- aqueous cleavage of the Si-F bond of Si(OSiH3)3-F (a cluster model of fluorinated SiO2) by acid hydrolysis with H3O⁺, explicit solvation by 3 further H2O, 1 mol dm⁻³ etchant, by an associative mechanism: DLPNO-CCSD(T)/CBS//B3LYP-D4 plus ωB97M-V/SMD solvation (remark: this method missed its lab check; probably too high, as the hydronium must stay beside the bond) Gibbs energy barrier at 25 °C (largest rise from the reactants or any minimum reached first) 123.7 kJ/mol, log10 of the Eyring rate per bond in s⁻¹ (25 °C, 1 mol/L of etchant) -8.9
- CH3CH2CH2CH3 adsorbed on Pt(111): r2SCAN+rVV10//rev-vdW-DF2 (remark: the same calculation in rev-vdW-DF2 missed its lab check) adsorption energy (negative if bound) -0.73 eV, formation energy (against CH4(g) and H2(g)) 1.48 eV
- isolated Mg⁰–As⁰ atom pair, lowest-lying state found, unrestricted orbitals: scalar-relativistic r2SCAN expectation value of S² (1.1 Å apart) 0.76, expectation value of S² (1.2 Å apart) 0.76, expectation value of S² (1.3 Å apart) 0.76, expectation value of S² (1.4 Å apart) 0.76, expectation value of S² (1.5 Å apart) 0.76, expectation value of S² (1.6 Å apart) 0.81
- reaction CH2C* → CH2* + C* on Si-terminated TiSi(210) (axes b < c < a): r2SCAN+rVV10//rev-vdW-DF2 (remark: not checked against measurements; the surface itself rearranges) reaction energy (each species adsorbed separately) 0.64 eV
- the gas-phase reaction ZnH(OiPr) → ZnH + OiPr: PBE0-D3(BJ) (remark: not checked against measurements) bond dissociation enthalpy at 298 K 352.1 kJ/mol, reaction entropy at 298 K and 1 bar 155 J/(mol K)
- zinc-blende GaAs in F-43m, interstitial O, charge -2, atom: O with 4 Ga at 2.06 Å, part of the defect: r2SCAN Bader charge of O (ground state) -1.22 e
- surface reaction CH₃CH_ads → CH₃_ads + CH_ads on TaSi₂(101̄2), Si termination: rev-vdW-DF2 (remark: this method missed its lab check) activation barrier from the adsorbed reactant 1.69 eV
- surface decomposition of WBr3* to WBr2* + Br* on the Si termination of tetragonal-phase WSi2(112): RPBE//rev-vdW-DF2 (remark: this method puts whole depositions too far uphill) reaction energy (each species adsorbed separately) -0.44 eV
- reaction Ni(CH2CCH2)* → Ni* + CH2CCH2* on Ni-terminated δ-Ni2Si(100) (axes b < a < c): rev-vdW-DF2 (remark: this method puts whole depositions too far uphill) reaction energy (each species adsorbed separately) 0.11 eV
- amorphous SiO2 with 4.1 OH per nm², reaction Mo(CO)6 → Mo(CO)5* + CO at a full inhibitor layer of butyltrihydroxysilane (bound by Si(nBu)(OH)3 + H* → SiC4H11O2* + H2O; 2.8 per nm²), less one molecule per cell,, 1.45 nm² cell: ωB97M-V//r2SCAN+rVV10 (remark: not checked against measurements; one patch of a glass that a learned potential made; the separated products may be too high; the slab has a lower form) reaction energy (from the separated reactants to the separated products) 0.30 eV
- wurtzite AlN in P63mc, vacancy of Al, charge -1, spin 1, about Cs symmetry, nucleus: Al with 4 N at 1.86 to 1.90 Å, 1.89 Å from the atom with the most spin: r2SCAN on HSE06 geometries (remark: the isotropic part lacks core polarization) isotropic ²⁷Al hyperfine coupling a -12.3 MHz, axial ²⁷Al hyperfine coupling b (A∥ = a + 2b) 0.50 MHz
- gaseous ZnCl2(NMe3)⁻, doublet, anion of: dichloro(trimethylamine)zinc: ωB97X-D3(BJ) Zn-Cl distance (center to ligand) 2.333 Å, Zn-N distance 2.291 Å, Cl-Zn-Cl angle 115 degrees, Cl-Zn-N angle 94 degrees